DFT results

tetragonal InAuPd2 [P4/mmm, No. 123] by HISS => lowest optical phonon at the zone centre (negative if imaginary) 99.44 cm⁻¹
tetragonal Al2ZnPtSr [I4mm, No. 107] by HSEsol => lowest optical phonon at the zone centre (negative if imaginary) 90.47 cm⁻¹
tetragonal Sn2NiRuV2 [I-42d, No. 122] by PBEsol => lowest optical phonon at the zone centre (negative if imaginary) 79.13 cm⁻¹
hexagonal Al6LuY [P-6m2, No. 187] by PBEsol => lowest optical phonon at the zone centre (negative if imaginary) 107.8 cm⁻¹, resistivity from phonons at 300 K (in the basal plane) 23.95 μΩ cm, resistivity from phonons at 300 K (along c) 12.86 μΩ cm, electron-phonon coupling constant λ 0.313, electrons' mean free path at 300 K 9.604 nm
rhombohedral ordered AlP0.8Sb0.2 [R3m, No. 160] by r2SCAN => lowest optical phonon at the zone centre (negative if imaginary) 53.68 cm⁻¹, mean lattice thermal conductivity at 300 K 36.77 W/(m K), lattice thermal conductivity across the c axis at 300 K 48.63 W/(m K), mean lattice thermal conductivity at 300 K with a single isotope of each element 37.08 W/(m K)
orthorhombic S (sulphur) [Cmcm, No. 63] by r²SCAN+D3(BJ) => lowest optical phonon at the zone centre (negative if imaginary) 62.47 cm⁻¹
tetragonal Ni2SrSi2 [I4/mmm, No. 139] by MACE-MPA-0 (machine-learned potential) => lowest optical phonon at the zone centre (negative if imaginary) 96.57 cm⁻¹
α-arsenic tritelluride [C2/m, No. 12], -1% equibiaxial strain in (001) by r²SCAN+D3(BJ) => lowest optical phonon at the zone centre (negative if imaginary) 37.74 cm⁻¹
rhombohedral ordered Cd0.25Zn0.75Se [R3m, No. 160], (11-20) in-plane biaxial strain of +2.4%, no out-of-plane cell relaxation by Stillinger-Weber (force field) => lowest optical phonon at the zone centre (negative if imaginary) 51.93 cm⁻¹
rhombohedral BiLi2CsBr6 [R-3, No. 148] by r²SCAN+D3(BJ) => lowest optical phonon at the zone centre (negative if imaginary) 31.48 cm⁻¹, mean electronic relative permittivity 3.092, long-wavelength refractive index (mean over directions) 1.758, birefringence (extraordinary less ordinary index) -0.189
orthorhombic Cu5Pd [Cmmm, No. 65] by r2SCAN => lowest optical phonon at the zone centre (negative if imaginary) 132.1 cm⁻¹
tetragonal Pt3Ir [P4/mmm, No. 123] by r2SCAN => lowest optical phonon at the zone centre (negative if imaginary) 77.00 cm⁻¹
orthorhombic CdMg5O6 [Amm2, No. 38] by PBEsol => lowest optical phonon at the zone centre (negative if imaginary) 53.50 cm⁻¹, mean lattice thermal conductivity at 300 K 12.42 W/(m K), mean lattice thermal conductivity at 300 K with a single isotope of each element 12.67 W/(m K)
hexagonal CrB2 (chromium diboride) [P63/mmc, No. 194] by HSE06 => lowest optical phonon at the zone centre (negative if imaginary) 164.2 cm⁻¹
tetragonal IrMoTa2 [P4/mmm, No. 123] by HSE06 (remark: doubtful: differences from other cells or methods may come from unequal k-meshes, smearings or other settings) => lowest optical phonon at the zone centre (negative if imaginary) 109.3 cm⁻¹
tetragonal MgK2H4 [I4/mmm, No. 139] by HSE06 => lowest optical phonon at the zone centre (negative if imaginary) 111.1 cm⁻¹
monoclinic SnPbSSe [C2/m, No. 12] by PBEsol => lowest optical phonon at the zone centre (negative if imaginary) 25.00 cm⁻¹
rhombohedral ordered In0.25Al0.75Sb0.5As0.5 [R3m, No. 160], at the lattice parameters of InGa3Sb2As2 by r2SCAN => lowest optical phonon at the zone centre (negative if imaginary) 40.39 cm⁻¹
rhombohedral AlTi2C [R-3m, No. 166], -1% equibiaxial strain in (11-20) by r2SCAN => lowest optical phonon at the zone centre (negative if imaginary) 188.0 cm⁻¹
rhombohedral CdSe (cadmium selenide) [R3m, No. 160], uniaxial [1-100] strain of -1% by r2SCAN => lowest optical phonon at the zone centre (negative if imaginary) 24.00 cm⁻¹
rhombohedral ZnNa4As2 [R-3m, No. 166], -1.6% equibiaxial strain in (0001) by HSE06 => lowest optical phonon at the zone centre (negative if imaginary) 40.21 cm⁻¹
cubic Zr2Lu2S7 [Fd-3m, No. 227] by PBEsol => lowest optical phonon at the zone centre (negative if imaginary) -96.05 cm⁻¹
Pd4Se3S5 [P3m1] by r²SCAN+D3(BJ) => lowest optical phonon at the zone centre (negative if imaginary) 116.2 cm⁻¹
rhombohedral Pb3Mg2S3Se2 [R-3m, No. 166], -1% equibiaxial strain in (10-10) by MACE-MPA-0 (machine-learned potential) => lowest optical phonon at the zone centre (negative if imaginary) 27.03 cm⁻¹